Computed values

- Si–N scission of a water-solvated silicon nitride cluster (Si(NH2)(OH)2-NH2) by H3PO4 in combination with the H3O⁺ cation, reactants plus 3 explicit H2O, preformed etchant complex conc. 1 M, associative mechanism: LC-ωPBE-D3(BJ)/SMD//B3LYP-D4 (remark: this method missed its lab check) Gibbs energy of the reactant complex relative to the separated reactants (25 °C) -19.0 kJ/mol, Gibbs energy of the first transition state relative to the separated reactants (Si-O forms, 25 °C) -14.8 kJ/mol, Gibbs energy of the intermediate relative to the separated reactants (adduct, 25 °C) -88.1 kJ/mol, Gibbs energy of the second transition state relative to the separated reactants (Si-N breaks and H transfer, 25 °C) -51.1 kJ/mol, Gibbs energy of the product complex relative to the separated reactants (25 °C) -133.5 kJ/mol
- reaction in which two HF molecules split the Si–O bond of Si(OSiH3)(CH3)2–OSiH3 (a cluster model of a low-dielectric-constant organosilicate) in water, with 3 extra waters treated explicitly, 1 mol L⁻¹ preassembled etchant, direct pathway involving no adduct: ωB97M-V/SMD//B3LYP-D4 (remark: this method missed its lab check) Gibbs energy of the reactant complex relative to the separated reactants (25 °C) 32.4 kJ/mol, Gibbs energy of the transition state relative to the separated reactants (Si-F forms, Si-O breaks and 5 H transfers, 25 °C) 77.3 kJ/mol, Gibbs energy of the product complex relative to the separated reactants (25 °C) 22.9 kJ/mol
- acid hydrolysis of the Si–O bond in the SiO2 cluster model Si(OSiH3)F2-OSiH3 by aqueous H3O⁺, 1 explicit waters beyond the reactants, c(etchant) = 1 mol/L, associative: DLPNO-CCSD(T)/CBS//B3LYP-D4 plus ωB97M-V/SMD solvation (remark: this method missed its lab check; with so few waters the separated reactants lie too high, so the etchant seems too reactive) Gibbs energy of the reactant complex relative to the separated reactants (25 °C) 42.6 kJ/mol, Gibbs energy of the first intermediate relative to the separated reactants (adduct, 25 °C) 88.0 kJ/mol, Gibbs energy of the second transition state relative to the separated reactants (H transfer, 25 °C) 111.1 kJ/mol, Gibbs energy of the second intermediate relative to the separated reactants (adduct, 25 °C) 91.2 kJ/mol, Gibbs energy of the third intermediate relative to the separated reactants (adduct, 25 °C) 92.2 kJ/mol, Gibbs energy of the third transition state relative to the separated reactants (H transfer, 25 °C) 104.5 kJ/mol
- Si–Si bond scission by HF2⁻ in water for the silicon model cluster Si(SiH3)(OH)2–SiH3, no additional explicit waters, 1 M etchant, associative pathway: LC-ωPBE-D3(BJ)/SMD//B3LYP-D4 (remark: this method missed its lab check; with so few waters the separated reactants lie too high, so the etchant seems too reactive) Gibbs energy of the reactant complex relative to the separated reactants (25 °C) 1.7 kJ/mol, Gibbs energy of the first transition state relative to the separated reactants (Si-F forms, 25 °C) 38.3 kJ/mol, Gibbs energy of the intermediate relative to the separated reactants (adduct, 25 °C) 21.7 kJ/mol, Gibbs energy of the second transition state relative to the separated reactants (Si-Si breaks and 2 H transfers, 25 °C) 56.5 kJ/mol, Gibbs energy of the product complex relative to the separated reactants (25 °C) -114.5 kJ/mol